Calculated properties

With RPBE//rev-vdW-DF2, we obtain for RuCl4 adsorbed on H-precovered Ru(0001) with 11.8 H atoms per nm² (slab cell with a surface area of 1.02 nm²) (remark: the same calculation in rev-vdW-DF2 missed its lab check on clean surfaces; it may split as it lands) a change in adsorption energy from the clean surface (positive if weaker) of 2.27 eV.
Calculations on SiHI2 adsorbed on Si-terminated C54-TiSi2(111) precovered with 1.7 C6H6 per nm² (1.82 nm² cell) with optB88-vdW//rev-vdW-DF2 (remark: the same calculation in rev-vdW-DF2 missed its lab check on clean surfaces; the clean surface's cell may differ in width) yield a change in adsorption energy from the clean surface (positive if weaker) of -0.35 eV.
Calculations on adsorbed CH3CH2I on the iridium (111) surface already bearing 1.9 methylcyclopentadienyl groups per square nanometer (slab cell with a surface area of 1.61 nm²) with rev-vdW-DF2 (remark: this method missed its lab check on clean surfaces; the clean surface's cell may differ in width) yield a change in adsorption energy from the clean surface (positive if weaker) of 0.21 eV.
With r²SCAN+rVV10//rev-vdW-DF2, we obtain for RhCl3 on Al/Rh-terminated RhAl(110) in the presence of preadsorbed CH3 (7.9 × 10¹⁴ cm⁻²) (slab cell with a surface area of 1.01 nm²) (remark: the same calculation in rev-vdW-DF2 missed its lab check on clean surfaces; an adsorbed state may be short-lived; it may split as it lands) a change in adsorption energy from the clean surface (positive if weaker) of 2.36 eV.
With rev-vdW-DF2, we obtain for the OH adsorbate on the Rh(211) slab with a pre-existing adlayer of 1.7 Cp rings/nm² (slab cell with a surface area of 1.78 nm²) (remark: this method missed its lab check on clean surfaces; the search may have missed a lower arrangement of the layer; the clean surface's cell may differ in width) a change in adsorption energy from the clean surface (positive if weaker) of 0.04 eV.
With r²SCAN+rVV10//rev-vdW-DF2, we obtain for N(CH3)2 adsorbed on C-precovered Mo(321) with 7.2 C atoms per nm² (slab cell with a surface area of 1.67 nm²) (remark: the same calculation in rev-vdW-DF2 missed its lab check on clean surfaces; the surface itself rearranges; the clean surface's cell may differ in width) a change in adsorption energy from the clean surface (positive if weaker) of -0.38 eV.
With RPBE//rev-vdW-DF2, we obtain for Si2H6 adsorbed on Si-terminated tetragonal MoSi2(112) precovered with 3.6 (Cp) per nm² (slab cell with a surface area of 1.65 nm²) (remark: the same calculation in rev-vdW-DF2 missed its lab check on clean surfaces; the search may have missed a lower arrangement of the layer; the clean surface's cell may differ in width) a change in adsorption energy from the clean surface (positive if weaker) of 0.05 eV.
Calculations on SiHCl2 adsorbed on Ni/Si-terminated NiSi(111) precovered with 1.9 ethylcyclopentadienyl groups per square nanometre (slab cell with a surface area of 1.54 nm²) with rev-vdW-DF2 (remark: this method missed its lab check on clean surfaces; the clean surface's cell may differ in width) yield a change in adsorption energy from the clean surface (positive if weaker) of -0.13 eV.
Calculations on ScBr3 on Al/Sc-terminated Al3Sc(111) in the presence of preadsorbed CH3 (8.6 × 10¹⁴ cm⁻²) (slab cell with a surface area of 1.16 nm²) with RPBE//rev-vdW-DF2 (remark: the same calculation in rev-vdW-DF2 missed its lab check on clean surfaces; the layer rearranges into a higher form than its reference, and a lower one may exist; it binds differently on the clean surface) yield a change in adsorption energy from the clean surface (positive if weaker) of 1.17 eV.
Calculations on NiCp(NO) adsorbed on Ni-terminated δ-Ni2Si(100) (axes b < a < c) precovered with 22.9 Ni per nm² (slab cell with a surface area of 1.05 nm²) with rev-vdW-DF2 (remark: this method missed its lab check on clean surfaces; an adsorbate's ring lies on the surface, and has nearly left its metal) yield a change in adsorption energy from the clean surface (positive if weaker) of -0.85 eV.
Calculations on Al(C2H5)3 adsorbed on the Al/Ni-terminated (110) surface of NiAl at an acetylacetonate precoverage of 1.2 nm⁻² (1.64 nm² cell, acac: acetylacetonate) with rev-vdW-DF2 (remark: this method missed its lab check on clean surfaces; the clean surface's cell may differ in width) yield a change in adsorption energy from the clean surface (positive if weaker) of -0.05 eV.
With r²SCAN+rVV10//rev-vdW-DF2, we obtain for Al(N(CH3)2)3 adsorbed on Al-terminated RuAl(100) precovered with 1.9 dmbd per nm² (1.61 nm² cell, dmbd: 2,3-dimethylbutadiene) (remark: the same calculation in rev-vdW-DF2 missed its lab check on clean surfaces; it binds differently on the clean surface) a change in adsorption energy from the clean surface (positive if weaker) of 2.36 eV.
With optB88-vdW//rev-vdW-DF2, we obtain for TaCl5 adsorbed on Al-terminated Al3Ta(110) precovered with 4.3 I per nm² (1.4 nm² cell) (remark: the same calculation in rev-vdW-DF2 missed its lab check on clean surfaces; it binds differently on the clean surface) a change in adsorption energy from the clean surface (positive if weaker) of 1.42 eV.
Calculations on HF adsorbed on Ru/Si-terminated CsCl-type RuSi(110) precovered with 14.4 F per nm² (slab cell with a surface area of 0.97 nm²) with RPBE//rev-vdW-DF2 (remark: the same calculation in rev-vdW-DF2 missed its lab check on clean surfaces; the surface itself rearranges; the layer rearranges into a lower form than its reference; an adsorbed state may be short-lived; the layer has a lower arrangement that the search missed; the search may have missed a lower arrangement of the layer; may include a further rebuilding of the surface; the layer is metastable; it binds differently on the clean surface) yield a change in adsorption energy from the clean surface (positive if weaker) of 0.33 eV.
Calculations on Si2Cl6* on Si-terminated PtSi(011) (b < a < c) at a preadsorbed Pt coverage of 17.7 nm⁻² (slab cell with a surface area of 1.58 nm²) with optB88-vdW//rev-vdW-DF2 (remark: the same calculation in rev-vdW-DF2 missed its lab check on clean surfaces; it binds differently on the clean surface) yield a change in adsorption energy from the clean surface (positive if weaker) of -0.26 eV.
With rev-vdW-DF2, we obtain for CH3 adsorbed on Co/Si-terminated CoSi(100) precovered with 1.3 iPr-amd per nm² (1.56 nm² cell, iPr-amd: N,N'-diisopropylacetamidinate) (remark: this method missed its lab check on clean surfaces; the clean surface's cell may differ in width) a change in adsorption energy from the clean surface (positive if weaker) of 0.13 eV.
Calculations on WCl5* on Si-terminated tetragonal WSi2(112) with I* preadsorbed at 5.6 nm⁻² (slab cell with a surface area of 1.24 nm²) with RPBE//rev-vdW-DF2 (remark: the same calculation in rev-vdW-DF2 missed its lab check on clean surfaces; the surface itself rearranges; the layer rearranges into a higher form than its reference, and a lower one may exist; the layer has a lower arrangement that the search missed; may include a further rebuilding of the surface; it binds differently on the clean surface) yield a change in adsorption energy from the clean surface (positive if weaker) of 2.70 eV.
With rev-vdW-DF2, we obtain for AlH(CH3)2 on Al-terminated Al3Ti(110) with a preadsorbed CH3CH(CH3)O density of 3.6 × 10¹⁴ cm⁻² (slab cell with a surface area of 1.4 nm²) (remark: this method missed its lab check on clean surfaces; the layer rearranges into a higher form than its reference, and a lower one may exist; an adsorbed state may be short-lived; it binds differently on the clean surface) a change in adsorption energy from the clean surface (positive if weaker) of 0.76 eV.
Calculations on Al(CH3)2Cl on the Al/Co-terminated (110) surface of CoAl at an initial Cl coverage of 6.6 atoms nm⁻² (slab cell with a surface area of 0.91 nm²) with optB88-vdW//rev-vdW-DF2 (remark: the same calculation in rev-vdW-DF2 missed its lab check on clean surfaces; an adsorbed state may be short-lived; it may split as it lands; it binds differently on the clean surface) yield a change in adsorption energy from the clean surface (positive if weaker) of 1.22 eV.
Calculations on Ti(N(CH3)2)2Cl2 adsorbed on Al-terminated γ-TiAl(110) precovered with 3.7 N(CH3)2 per nm² (slab cell with a surface area of 1.37 nm²) with r²SCAN+rVV10//rev-vdW-DF2 (remark: the same calculation in rev-vdW-DF2 missed its lab check on clean surfaces; the slab's lower magnetic state isn't used; it binds differently on the clean surface) yield a change in adsorption energy from the clean surface (positive if weaker) of 1.87 eV.
Calculations on SiH3SiH2 adsorbed on Si-terminated Mo3Si(110) precovered with 7.4 Br per nm² (1.35 nm² cell) with RPBE//rev-vdW-DF2 (remark: the same calculation in rev-vdW-DF2 missed its lab check on clean surfaces; the layer rearranges into a higher form than its reference, and a lower one may exist; an adsorbed state may be short-lived; an adsorbate has partly split) yield a change in adsorption energy from the clean surface (positive if weaker) of 2.37 eV.